When Rb₂PdF₃Cl (Amm2) is calculated with ωB97X, the calculated bandgap is 9.0 eV.